Relaxed structures from a DFT study of these cases:
- an O vacancy with 2 N in place of 2 O beside it near the interface of amorphous Al2O3 on amorphous InGaZnO4
- an O vacancy near the interface of amorphous Al2O3 on amorphous InGaZnO4

They can include metastable forms and reference structures, such as a clean host or a free molecule. Learned potentials proposed many of the starting structures, and made any amorphous part.

A periodic cell (Al52Ga20In20N2O155Zn20, charge +5, net moment 1 μB), relaxed in HSE06:
269
Lattice="11 0 0 0 11 0 0 0 25.6374" pbc="T T T"
In 2.482 3.678 0.134
Ga 8.361 3.726 0.052
O 7.455 9.335 0.157
O 0.381 9.901 0.242
Zn 3.478 0.445 0.624
O 5.628 7.019 0.629
Zn 6.934 0.175 0.78
O 9.188 5.283 0.873
In 9.335 9.037 0.923
In 3.575 7.441 1.019
Ga 5.644 5.112 1.055
O 5.656 3.116 1.204
In 0.054 6.206 1.162
O 3.726 5.213 1.256
Zn 10.864 3.048 1.392
O 0.268 1.115 1.55
O 8.98 2.712 1.468
O 2.904 2.104 1.595
O 3.303 9.828 1.68
O 1.566 7.492 1.876
Zn 1.405 9.529 1.908
O 8.626 10.633 2.079
O 0.97 4.562 2.426
O 9.55 7.556 2.478
Zn 8.413 5.834 2.595
O 5.775 0.449 2.653
Ga 10.206 0.375 2.8
Ga 5.33 2.313 2.802
O 6.494 5.487 2.759
Zn 2.989 4.645 2.921
O 4.109 7.652 3.015
Ga 2.397 1.837 3.349
Zn 8.431 2.795 3.26
O 0.202 9.908 3.404
In 4.354 9.79 3.511
O 3.849 3.042 3.799
O 9.399 4.419 3.833
Zn 2.271 7.385 3.845
In 7.44 10.782 3.916
O 6.673 2.766 3.983
O 9.231 1.145 4.138
Ga 0.223 4.156 4.059
In 5.299 6.45 4.109
O 0.89 2.45 4.207
Ga 9.947 8.137 4.226
O 2.959 0.348 4.302
O 6.187 9.143 4.389
O 3.298 5.57 4.656
O 0.58 7.568 4.801
Zn 1.481 9.995 4.931
O 3.088 8.833 5.073
O 8.922 9.505 5.078
O 8.733 6.815 5.165
Ga 6.614 2.514 5.799
O 0.288 4.808 5.824
O 7.225 0.712 5.871
In 3.565 3.851 5.891
In 9.022 4.795 5.862
In 7.384 8.19 5.906
O 5.602 6.868 6.135
In 9.542 0.365 6.165
Zn 3.529 0.842 6.214
Zn 1.017 6.527 6.34
O 4.907 2.251 6.39
Zn 0.613 2.59 6.419
O 0.498 10.514 6.51
O 9.801 2.459 6.641
O 2.379 2.382 6.706
N 7.385 3.943 6.798
In 4.039 8.277 6.821
O 4.508 10.388 7.122
Zn 6.073 5.257 7.494
O 1.891 7.778 7.524
O 4.321 4.435 7.747
In 6.597 10.901 7.741
O 7.145 8.847 7.804
Ga 0.902 9.397 7.909
N 9.39 5.987 7.996
O 8.661 0.404 8.095
O 10.402 6.485 8.176
In 8.369 2.574 8.295
Ga 4.619 2.71 8.486
O 6.334 1.926 8.666
O 4.404 8.337 8.885
O 10.388 9.174 8.912
Ga 4.085 10.304 9.021
O 3.677 1.201 9.092
O 2.195 9.941 9.155
O 9.32 4.098 9.359
O 6.346 5.936 9.394
O 0.09 1.427 9.486
Zn 2.466 7.762 9.548
In 6.525 8.194 9.713
Zn 1.888 0.812 9.782
O 5.866 10.372 9.764
In 9.662 10.977 9.912
In 0.104 3.383 10.142
O 1.86 4.294 10.234
O 4.615 3.534 10.316
Zn 8.118 5.275 10.27
Ga 10.184 8.037 10.404
Zn 6.313 1.232 10.528
O 8.29 1.504 10.512
Ga 4.947 5.333 10.487
O 8.471 7.224 10.486
O 0.801 7.205 10.573
O 3.532 6.563 10.693
Ga 3.028 3.17 11.256
O 9.841 9.547 11.454
O 2.086 1.627 11.553
In 1.753 5.83 11.853
O 3.471 9.377 11.86
Ga 4.389 7.636 12.034
O 6.026 8.581 12.008
O 5.597 6.028 12.133
O 5.345 1.286 12.171
In 8.983 2.462 12.156
O 10.71 3.559 12.166
O 8.065 4.568 12.266
Zn 7.59 6.502 12.423
Zn 5.02 10.415 12.41
O 3.016 4.338 12.637
O 10.182 0.922 12.987
Ga 1.024 1.271 13.037
Ga 2.308 9.119 13.297
Ga 9.881 9.169 13.253
O 3.204 7.265 13.392
O 8.377 7.949 13.416
Zn 4.5 4.996 13.548
O 0.52 5.648 13.539
O 0.568 8.324 13.466
Ga 5.919 2.032 13.715
O 7.799 2.166 13.839
Ga 6.75 8.621 13.902
O 1.674 10.793 13.866
O 5.947 3.833 13.989
Al 0.037 4.018 13.956
Al 7.744 4.134 14.043
O 6.224 10.339 14.106
O 1.048 2.607 14.249
Al 0.601 6.988 14.654
O 9.431 3.87 14.762
O 9.546 9.961 14.839
In 9.344 1.021 14.988
O 7.468 5.679 14.964
O 3.181 9.218 15.026
O 5.757 7.686 15.237
Al 3.644 7.518 15.328
O 5.282 1.516 15.383
O 4.178 5.754 15.373
Al 2.042 10.445 15.63
Al 6.135 0.008 15.739
O 1.986 6.77 15.662
O 10.239 7.236 15.702
O 3.084 3.461 15.819
Al 5.864 5.777 15.878
Al 1.431 2.567 16.029
O 0.653 4.306 16.033
Al 2.429 5.079 16.081
Al 8.644 6.542 16.052
O 7.768 0.366 16.273
O 2.259 1.033 16.263
Al 9.911 8.956 16.295
O 0.608 9.624 16.348
Al 4.601 2.838 16.422
O 8.206 8.268 16.402
O 10.57 1.94 16.451
Al 9.866 3.653 16.637
O 5.792 4.149 16.753
O 5.543 9.781 16.833
Al 6.549 8.272 16.962
O 8.922 5.165 17.149
O 8.11 2.823 17.227
O 3.934 7.69 17.28
O 6.672 6.434 17.376
Al 7.322 4.324 17.617
O 2.789 10.203 17.66
Al 7.878 1.198 17.814
O 2.481 5.254 17.838
O 4.299 1.98 17.911
Al 4.216 9.312 17.872
O 1.545 2.604 18.019
Al 2.647 1.088 18.098
Al 1.076 9.597 18.05
Al 2.748 6.892 18.345
O 10.16 9.091 18.383
O 10.326 3.548 18.493
Al 10.898 1.815 18.596
O 1.374 7.957 18.591
O 6.48 0.558 18.686
O 9.336 0.821 18.717
Al 1.182 4.299 18.661
O 6.756 8.514 18.741
O 0.885 0.218 18.773
O 0.149 5.715 19.07
Al 7.225 6.8 19.146
O 7.483 4.731 19.331
Al 9.461 5.031 19.292
O 8.963 6.824 19.319
Al 10.7 7.432 19.269
Al 5.087 1.514 19.439
O 4.572 9.344 19.65
Al 9.474 10.287 19.566
Al 6.393 9.974 19.808
O 3.366 0.879 19.855
O 3.526 6.734 19.919
O 1.999 4.188 20.293
O 0.464 1.936 20.398
O 5.943 2.811 20.423
O 5.999 6.4 20.374
O 8.022 10.147 20.503
Al 0.986 0.216 20.642
Al 4.869 7.763 20.747
Al 6.144 4.634 20.753
O 2.085 9.77 20.787
O 5.581 0.336 20.907
Al 3.765 10.464 20.93
Al 2.998 5.457 21.014
O 0.068 7.511 20.998
O 10.469 10.342 20.971
O 9.677 4.705 21.061
Al 1.361 2.987 21.433
O 6.205 8.777 21.488
O 4.422 4.58 21.647
Al 6.523 1.658 21.711
Al 1.678 8.169 21.652
Al 0.11 5.775 21.764
O 1.872 6.324 22.041
O 3.61 8.231 22.003
Al 7.648 9.514 22.108
O 8.206 2.123 22.194
Al 8.736 3.872 22.301
O 7.146 4.721 22.298
O 2.753 2.397 22.42
O 0.979 0.488 22.463
O 0.608 4.052 22.564
Al 10.619 10.234 22.742
Al 4.204 3.284 22.825
O 3.873 10.877 22.759
O 9.12 8.988 22.954
O 5.609 2.239 23.116
O 0.819 8.931 23.142
O 7.087 10.958 23.127
Al 2.468 0.827 23.22
O 10.228 5.996 23.308
Al 4.056 7.854 23.634
Al 8.385 1.203 23.75
Al 6.582 5.662 23.696
O 5.071 6.463 23.673
Al 9.362 7.406 23.78
Al 5.349 10.745 23.76
O 9.27 3.685 24.03
O 9.95 0.411 24.124
Al 10.975 4.328 24.154
O 7.649 7.04 24.176
O 5.244 9.049 24.292
O 4.116 3.416 24.594
O 2.693 7.973 24.835
Al 1.004 8.565 24.811
O 2.111 0.637 24.893
Al 5.705 2.518 25.044
O 7.477 1.872 25.121
O 6.673 4.508 25.111
Al 6.472 8.052 25.122
O 0.517 2.738 25.174
O 5.2 0.698 25.288
O 1.077 5.186 25.291
O 10.402 7.717 25.251
Al 0.39 0.824 25.37

A periodic cell (Al52Ga20In20N2O155Zn20, charge +4, net moment 2 μB), relaxed in HSE06:
269
Lattice="11 0 0 0 11 0 0 0 25.6374" pbc="T T T"
In 2.474 3.689 0.12
Ga 8.36 3.756 0.091
O 7.449 9.353 0.138
O 0.393 9.885 0.223
Zn 3.473 0.459 0.63
O 5.617 7.022 0.622
Zn 6.931 0.195 0.788
O 9.117 5.311 0.949
In 9.343 9.08 0.865
In 3.563 7.44 1.037
Ga 5.637 5.113 1.051
O 5.635 3.115 1.194
O 3.714 5.216 1.238
In 0.004 6.214 1.193
Zn 10.885 3.034 1.419
O 8.998 2.703 1.473
O 0.267 1.086 1.55
O 2.878 2.122 1.585
O 3.281 9.845 1.685
O 1.56 7.485 1.89
Zn 1.389 9.513 1.91
O 8.611 10.636 2.077
O 0.946 4.569 2.442
O 9.594 7.624 2.399
O 5.762 0.464 2.644
O 6.457 5.472 2.749
Zn 8.388 5.917 2.724
Ga 10.184 0.381 2.801
Ga 5.319 2.327 2.799
Zn 2.963 4.651 2.9
O 4.102 7.674 3.021
Ga 2.378 1.855 3.341
Zn 8.432 2.808 3.266
O 0.175 9.898 3.414
In 4.339 9.8 3.51
O 3.833 3.053 3.788
O 9.386 4.406 3.861
Zn 2.24 7.368 3.884
In 7.421 10.811 3.928
O 6.665 2.771 3.975
O 9.214 1.139 4.143
Ga 0.202 4.166 4.085
In 5.287 6.451 4.093
Ga 9.956 8.217 4.142
O 0.862 2.45 4.186
O 2.944 0.369 4.293
O 6.163 9.198 4.416
O 3.29 5.581 4.62
O 8.539 6.813 4.813
O 0.509 7.511 4.789
Zn 1.475 10.042 4.931
O 3.045 8.847 5.057
O 8.922 9.507 5.099
Ga 6.6 2.554 5.795
O 0.251 4.805 5.847
O 7.209 0.753 5.876
In 3.521 3.883 5.874
In 8.978 4.911 5.859
In 7.394 8.176 5.889
O 5.561 6.898 6.111
In 9.528 0.364 6.192
Zn 3.499 0.887 6.203
O 4.885 2.295 6.379
Zn 0.569 2.641 6.443
Zn 0.848 6.592 6.438
O 0.495 10.539 6.507
O 2.341 2.414 6.68
O 9.769 2.436 6.655
N 7.36 3.991 6.79
In 4.015 8.319 6.807
O 4.459 10.435 7.109
Zn 5.993 5.302 7.399
O 1.893 7.836 7.527
N 9.126 6.426 7.61
O 4.27 4.468 7.731
In 6.567 10.934 7.724
O 7.064 8.882 7.76
O 10.281 6.769 7.853
Ga 0.908 9.446 7.923
O 8.634 0.404 8.121
In 8.349 2.575 8.286
Ga 4.604 2.749 8.469
O 6.314 1.952 8.654
O 4.357 8.392 8.873
O 10.406 9.271 8.941
Ga 4.038 10.365 9.006
O 3.643 1.265 9.092
O 2.173 10.007 9.183
O 6.297 6.057 9.271
O 9.246 4.044 9.415
Zn 8.251 5.629 9.438
O 0.073 1.481 9.515
Zn 2.472 7.749 9.528
In 6.447 8.28 9.694
O 5.814 10.423 9.745
Zn 1.861 0.862 9.83
In 9.658 0.017 9.964
In 0.089 3.469 10.086
O 1.875 4.313 10.242
O 4.642 3.563 10.296
O 8.498 7.268 10.418
Ga 10.225 8.068 10.36
Zn 6.281 1.264 10.527
Ga 5.007 5.356 10.462
O 8.248 1.463 10.562
O 0.822 7.201 10.566
O 3.567 6.573 10.681
Ga 3.051 3.192 11.25
O 9.881 9.535 11.478
O 2.131 1.645 11.603
In 1.797 5.85 11.877
O 6.035 8.593 11.947
O 3.487 9.379 11.895
Ga 4.412 7.635 12.026
In 8.927 2.535 12.136
O 10.731 3.555 12.112
O 5.666 6.022 12.092
O 5.367 1.289 12.206
Zn 7.77 6.341 12.204
Zn 5.053 10.411 12.437
O 8.128 4.488 12.479
O 3.073 4.357 12.63
O 10.197 1.017 12.996
Ga 1.04 1.322 13.078
Ga 9.881 9.061 13.248
O 8.399 7.829 13.343
Ga 2.312 9.127 13.309
O 3.247 7.238 13.395
Zn 4.575 5.008 13.528
O 0.601 8.277 13.488
O 0.567 5.61 13.584
Ga 5.954 2.032 13.747
Al 10.978 3.994 13.825
Ga 6.784 8.513 13.847
O 7.828 2.151 13.918
O 1.66 10.804 13.882
O 5.952 3.817 14.097
O 6.279 10.248 14.094
Al 7.777 4.098 14.175
O 1.048 2.687 14.3
Al 0.636 6.953 14.694
O 9.55 9.906 14.806
O 9.513 3.889 14.851
In 9.378 0.983 14.98
O 3.172 9.195 15.032
O 7.49 5.62 15.092
O 5.777 7.648 15.224
Al 3.68 7.497 15.328
O 5.315 1.455 15.396
O 4.204 5.726 15.389
Al 2.044 10.436 15.639
O 2.025 6.734 15.691
O 10.263 7.201 15.726
Al 6.188 10.948 15.715
O 3.11 3.426 15.847
Al 5.875 5.729 15.93
Al 1.439 2.56 16.087
Al 2.517 5.059 16.138
Al 8.679 6.494 16.115
O 7.813 0.303 16.282
O 2.268 1.019 16.274
Al 9.916 8.932 16.288
Al 4.627 2.788 16.431
O 0.733 4.284 16.398
O 8.225 8.223 16.416
O 0.605 9.617 16.353
O 10.591 1.904 16.464
Al 9.901 3.614 16.698
O 5.787 4.112 16.822
O 5.568 9.754 16.827
Al 6.561 8.24 16.968
O 8.112 2.782 17.227
O 8.934 5.128 17.234
O 3.971 7.687 17.286
O 6.656 6.422 17.423
Al 7.33 4.274 17.659
O 2.802 10.182 17.663
Al 7.903 1.154 17.814
O 4.319 1.927 17.917
O 2.617 5.241 17.892
Al 4.241 9.309 17.876
Al 2.665 1.056 18.118
O 1.568 2.538 18.088
Al 1.085 9.573 18.054
Al 2.788 6.894 18.359
O 10.171 9.053 18.387
Al 1.163 4.309 18.501
O 10.303 3.479 18.553
O 1.4 7.941 18.587
O 6.502 0.529 18.696
O 9.352 0.779 18.733
Al 10.918 1.779 18.655
O 6.782 8.51 18.75
O 0.892 0.171 18.807
O 0.12 5.712 18.918
Al 7.231 6.793 19.169
Al 10.713 7.4 19.247
Al 9.473 5.012 19.282
Al 5.106 1.483 19.448
O 7.483 4.7 19.365
O 8.963 6.811 19.368
Al 9.489 10.245 19.576
O 4.593 9.329 19.657
Al 6.413 9.959 19.815
O 3.388 0.847 19.87
O 3.519 6.757 19.956
O 1.903 4.238 20.268
O 0.459 1.879 20.449
O 5.953 2.785 20.43
O 5.997 6.387 20.387
O 8.037 10.132 20.522
Al 0.993 0.168 20.671
Al 6.147 4.615 20.751
Al 4.88 7.752 20.769
O 2.103 9.739 20.801
O 5.603 0.314 20.921
Al 3.78 10.437 20.946
Al 2.982 5.439 20.994
O 0.126 7.436 20.971
O 10.482 10.281 20.986
O 9.715 4.689 21.059
Al 1.348 3.001 21.403
O 6.219 8.758 21.504
O 4.408 4.549 21.611
Al 6.536 1.644 21.722
Al 1.706 8.132 21.656
Al 0.147 5.738 21.786
O 3.628 8.241 22.022
O 1.911 6.297 22.095
Al 7.652 9.508 22.124
O 8.217 2.122 22.212
Al 8.751 3.876 22.305
O 7.154 4.713 22.298
O 2.742 2.383 22.388
O 0.981 0.426 22.495
O 0.618 4.025 22.593
Al 4.194 3.267 22.805
Al 10.622 10.195 22.757
O 3.881 10.879 22.768
O 9.12 8.97 22.968
O 5.612 2.242 23.114
O 0.813 8.875 23.136
O 7.09 10.955 23.139
Al 2.47 0.824 23.218
O 10.222 5.973 23.303
Al 4.058 7.829 23.646
Al 6.583 5.649 23.695
O 5.065 6.434 23.657
Al 8.387 1.206 23.769
Al 9.361 7.382 23.778
Al 5.35 10.732 23.771
O 9.944 0.395 24.141
O 9.257 3.689 24.055
Al 10.967 4.308 24.173
O 7.646 7.029 24.181
O 5.243 9.033 24.295
O 4.099 3.406 24.574
O 2.697 7.954 24.843
Al 1.006 8.528 24.806
O 2.116 0.653 24.894
Al 5.701 2.52 25.037
O 7.47 1.866 25.137
O 6.663 4.499 25.11
Al 6.478 8.052 25.129
O 0.509 2.729 25.185
O 10.4 7.701 25.238
O 5.192 0.698 25.287
O 1.037 5.183 25.322
Al 0.394 0.819 25.366

A periodic cell (Al52Ga20In20N2O155Zn20, charge +3, net moment 1 μB), relaxed in HSE06:
269
Lattice="11 0 0 0 11 0 0 0 25.6374" pbc="T T T"
In 2.492 3.71 0.114
Ga 8.387 3.8 0.145
O 7.481 9.374 0.164
O 0.434 9.864 0.22
Zn 3.502 0.46 0.612
O 5.621 7.026 0.569
Zn 6.943 0.223 0.816
In 9.388 9.121 0.877
Ga 5.607 5.096 0.983
O 9.114 5.383 0.997
O 5.605 3.087 1.148
In 3.607 7.481 1.096
O 3.7 5.234 1.188
In 0.035 6.213 1.287
O 0.256 1.061 1.49
O 2.877 2.11 1.529
O 9.046 2.782 1.55
Zn 10.966 3.027 1.47
O 3.334 9.832 1.665
Zn 1.442 9.534 1.895
O 1.6 7.508 1.96
O 8.675 10.664 2.11
O 0.99 4.57 2.482
O 9.61 7.692 2.464
O 5.809 0.5 2.601
O 6.427 5.354 2.62
Zn 8.287 6.036 2.679
Ga 10.218 0.493 2.829
Ga 5.343 2.362 2.788
Zn 3.045 4.691 2.899
O 4.255 7.68 3.057
Ga 2.41 1.864 3.293
Zn 8.488 2.924 3.352
O 0.253 9.983 3.432
In 4.365 9.782 3.518
O 3.827 3.051 3.763
In 7.429 10.874 3.928
O 0.767 2.307 3.965
O 6.688 2.778 3.983
O 9.522 4.471 4.035
Zn 2.313 7.306 3.969
In 5.484 6.42 4.127
Ga 10.2 8.475 4.06
O 3.014 0.385 4.245
O 9.199 1.158 4.186
Ga 0.325 4.107 4.171
O 6.158 9.342 4.5
O 3.45 5.617 4.57
O 7.675 6.595 4.629
O 0.447 7.35 4.748
O 2.989 8.87 5.032
Zn 1.559 10.203 4.975
O 8.954 9.428 5.097
Ga 6.486 2.568 5.802
O 1.039 4.64 5.798
In 8.638 5.035 5.801
O 7.18 0.791 5.897
In 3.243 3.962 5.925
In 7.342 8.214 5.897
In 9.501 0.418 6.221
Zn 3.537 0.877 6.18
O 5.445 6.973 6.211
O 4.779 2.357 6.383
Zn 0.803 6.53 6.467
O 0.441 10.541 6.486
O 2.277 2.26 6.658
O 9.737 2.524 6.679
Zn 0.535 2.644 6.658
N 7.181 3.99 6.829
In 3.946 8.33 6.817
O 4.444 10.434 7.122
Zn 5.812 5.349 7.401
N 9.166 6.233 7.458
O 1.884 7.869 7.514
In 6.546 10.948 7.743
O 4.105 4.476 7.759
O 10.367 6.628 7.803
O 7.103 8.919 7.783
Ga 0.872 9.442 7.903
O 8.609 0.47 8.127
In 8.262 2.647 8.272
Ga 4.547 2.758 8.434
O 6.257 1.951 8.658
O 4.309 8.426 8.908
O 10.355 9.286 8.898
Ga 3.998 10.379 9.019
O 3.615 1.278 9.122
Zn 8.255 5.747 9.158
O 2.12 10.04 9.169
O 6.225 6.092 9.257
O 0.031 1.521 9.501
O 9.107 4.035 9.528
Zn 2.444 7.762 9.525
In 6.405 8.281 9.676
Zn 1.815 0.893 9.805
O 5.781 10.43 9.759
In 9.63 0.025 9.958
In 0.002 3.524 10.068
O 1.822 4.299 10.232
O 4.613 3.566 10.29
Ga 10.189 8.044 10.279
O 8.469 7.257 10.384
Zn 6.228 1.278 10.528
Ga 4.984 5.356 10.456
O 8.192 1.401 10.616
O 0.801 7.213 10.558
O 3.532 6.569 10.691
Ga 3.019 3.187 11.23
O 9.883 9.511 11.442
O 2.116 1.635 11.6
In 1.766 5.838 11.846
O 3.477 9.374 11.899
Ga 4.397 7.625 12.024
O 6.02 8.584 11.953
In 8.897 2.546 12.115
O 10.716 3.546 12.112
O 5.649 6.013 12.088
Zn 7.788 6.312 12.107
O 5.341 1.286 12.227
Zn 5.061 10.399 12.425
O 8.12 4.482 12.509
O 3.051 4.355 12.615
O 10.188 1.025 12.988
Ga 1.029 1.323 13.068
Ga 9.873 9.03 13.207
O 8.398 7.795 13.318
Ga 2.308 9.128 13.31
O 3.258 7.242 13.416
Zn 4.564 4.995 13.512
O 0.605 8.27 13.486
O 0.566 5.598 13.579
Ga 5.95 2.028 13.754
Al 10.965 3.984 13.816
Ga 6.784 8.483 13.821
O 7.824 2.151 13.929
O 1.651 10.806 13.885
O 5.938 3.812 14.12
O 6.292 10.225 14.094
Al 7.773 4.09 14.191
O 1.041 2.684 14.303
Al 0.646 6.943 14.682
O 9.553 9.886 14.772
O 9.517 3.89 14.866
In 9.383 0.97 14.962
O 3.164 9.194 15.042
O 7.49 5.602 15.117
O 5.785 7.634 15.227
Al 3.68 7.49 15.318
O 5.327 1.44 15.407
O 4.202 5.715 15.393
Al 2.036 10.435 15.634
O 2.025 6.723 15.695
O 10.272 7.19 15.715
Al 6.204 10.93 15.708
O 3.113 3.414 15.853
Al 5.873 5.721 15.934
Al 1.439 2.552 16.087
Al 2.528 5.051 16.142
Al 8.693 6.479 16.111
O 7.83 0.288 16.281
O 2.271 1.012 16.281
Al 9.918 8.922 16.254
Al 4.636 2.778 16.433
O 0.742 4.272 16.423
O 8.238 8.208 16.418
O 0.597 9.623 16.356
O 10.592 1.893 16.464
Al 9.903 3.602 16.704
O 5.786 4.106 16.837
O 5.577 9.745 16.827
Al 6.569 8.228 16.962
O 8.114 2.779 17.23
O 8.945 5.124 17.245
O 3.978 7.68 17.287
O 6.655 6.413 17.433
Al 7.335 4.275 17.66
O 2.805 10.175 17.674
Al 7.917 1.146 17.81
O 4.328 1.92 17.922
O 2.629 5.234 17.899
Al 4.248 9.303 17.875
Al 2.675 1.048 18.122
O 1.575 2.527 18.099
Al 1.084 9.565 18.056
Al 2.798 6.888 18.361
O 10.185 9.044 18.404
Al 1.164 4.303 18.493
O 10.306 3.468 18.561
O 1.409 7.932 18.581
O 6.516 0.518 18.692
O 9.36 0.774 18.739
Al 10.927 1.772 18.666
O 6.8 8.507 18.746
O 0.897 0.162 18.817
O 0.122 5.707 18.91
Al 7.241 6.791 19.171
Al 9.48 5.006 19.29
Al 10.723 7.393 19.25
Al 5.125 1.474 19.45
O 7.496 4.695 19.368
O 8.971 6.806 19.386
Al 9.505 10.238 19.581
O 4.607 9.319 19.659
Al 6.428 9.949 19.815
O 3.404 0.837 19.872
O 3.522 6.757 19.964
O 1.892 4.241 20.275
O 5.986 2.773 20.426
O 6.006 6.38 20.385
O 0.467 1.869 20.46
O 8.052 10.126 20.524
Al 1.004 0.157 20.677
Al 6.166 4.607 20.75
Al 4.891 7.742 20.784
O 2.117 9.727 20.804
O 5.625 0.307 20.92
Al 3.793 10.426 20.942
Al 2.992 5.429 20.993
O 0.155 7.421 20.97
O 10.493 10.27 20.995
O 9.732 4.681 21.069
Al 1.349 2.999 21.412
O 6.238 8.751 21.502
O 4.42 4.525 21.58
Al 6.566 1.635 21.723
Al 1.73 8.119 21.666
Al 0.164 5.73 21.796
O 3.642 8.234 22.039
O 1.931 6.281 22.11
Al 7.672 9.498 22.125
O 8.242 2.125 22.237
Al 8.772 3.882 22.331
O 7.174 4.715 22.294
O 2.754 2.376 22.377
O 0.998 0.41 22.499
O 0.623 4.018 22.613
Al 4.211 3.26 22.793
Al 10.642 10.177 22.766
O 3.9 10.872 22.757
O 9.138 8.963 22.978
O 5.635 2.242 23.105
O 0.83 8.853 23.145
O 7.112 10.951 23.134
Al 2.491 0.818 23.21
O 10.237 5.979 23.307
O 5.065 6.391 23.601
Al 6.6 5.652 23.692
Al 4.079 7.798 23.664
Al 8.402 1.197 23.788
Al 9.381 7.38 23.806
Al 5.368 10.715 23.757
O 9.963 0.384 24.141
O 9.264 3.716 24.093
Al 10.98 4.314 24.2
O 7.657 7.038 24.181
O 5.277 9.017 24.275
O 4.111 3.408 24.553
Al 1.03 8.493 24.816
O 2.134 0.64 24.879
O 2.725 7.934 24.869
Al 5.715 2.503 25.024
O 6.691 4.494 25.096
Al 6.517 8.078 25.143
O 7.5 1.855 25.165
O 0.528 2.738 25.183
O 5.207 0.685 25.256
Al 0.415 0.827 25.34
O 10.413 7.693 25.268
O 1.02 5.198 25.361
